First-principles data

## Cu2HgGeSeTe3 in Cm, monoclinic
r2SCAN results
shortest bond length from Hg to its first coordination sphere: 2.760 Å
longest Hg bond length in the first coordination shell: 2.847 Å

## Cu2HgSiSeTe3 in Cm, monoclinic
r2SCAN results
shortest bond length from Hg to its first coordination sphere: 2.802 Å
longest Hg bond length in the first coordination shell: 2.850 Å

## Cd4ZnHgSe5Te in Cm, monoclinic
HSE06 results
shortest bond length from Hg to its first coordination sphere: 2.662 Å
longest Hg bond length in the first coordination shell: 2.780 Å

## Cd4HgTe2Se3 in Cm
r2SCAN results
shortest bond length from Hg to its first coordination sphere: 2.690 Å
longest Hg bond length in the first coordination shell: 2.709 Å

## Pb2ZnHgTe4 in P2/m, monoclinic
r2SCAN results
shortest bond length from Hg to its first coordination sphere: 3.051 Å
longest Hg bond length in the first coordination shell: 3.067 Å